DFT results

MoRh2Zn2 (Cmmm)
functional: DFT-r2SCAN
remark: elastically unstable
elastic constant (C11): 336 GPa
elastic constant (C12): 116 GPa
elastic constant (C13): 70.5 GPa
elastic constant (C22): 220 GPa
elastic constant (C23): 107 GPa
elastic constant (C33): 310 GPa

C12H26Br2N2O2 (P-1)
functional: r2SCAN+rVV10
elastic constant (C24): -2.6 GPa
elastic constant (C25): 2.8 GPa
elastic constant (C26): -1.7 GPa
elastic constant (C34): -2.7 GPa
elastic constant (C35): 3.5 GPa
elastic constant (C36): -3.7 GPa

MgAg$_6$Ga$_4$ (P-6m2)
functional: DFT-r2SCAN
absorption of a small sphere in water (400 to 700 nm): 15 μm²/μm³
absorption of a small sphere in water (700 to 1350 nm): 2.7 μm²/μm³

TbS (Fm-3m)
functional: DFT-r2SCAN
interband ε2 (3 eV): 1.0
interband ε2 (5 eV): 3.0